compound, method, C-H distance in the transition state (breaking bond) [Å], H-O distance in the transition state (forming bond) [Å], magnitude of the transition state's imaginary frequency (rigid slab) [cm-1], net Bader charge on the adsorbate in the transition state [e], zero-point correction to the forward barrier [eV]
the reaction cyclo[C(CHC)CH(O)CHCHCHCH]* + O* → cyclo[C(CHC)CH(O)CCHCHCH]* + OH* on Ru(10-15), rev-vdW-DF2, 1.71, 1.08, 308, -2.12, -0.15